Computed values

1. calcite-type BO$_3$Sc, substrate: sapphire(0001): r2SCAN meta-GGA epitaxial strain on sapphire(0001) (best simple lattice match) 0.10 %, lattice-mismatch strain for the best symmetry-conserving match to an α-Al2O3(0001) substrate 0.10 %, misfit strain for the best simple symmetry-preserving match to sapphire(0001) 0.10 %, minimal coincident interface area (MCIA) with sapphire(0001) within 2% strain 20 Å²